Simulation summary

Formula  System  Method  Remark  Shortest bond length between an C atom of the adsorbate and an Ru atom of the surface [Å]
Hf(MeCp)2Me(OMe) adsorbed on bare Ru(0001)  coverage 0.63 per nm², intact  rev-vdW-DF2  partly dissociated, with a bond stretched by over 18%; at best metastable, as a reacted form is lower in r2SCAN+rVV10  2.19